DFT results

When Y2WCoSi2C (Cm) is calculated with r²SCAN, the C-site Vzz is -3.18 ×10²¹ V/m² and the EFG asymmetry (C) is 0.31. We ran r²SCAN on NiRh2Zn (I-4m2) and found that its heat of formation is -0.15 eV atom⁻¹.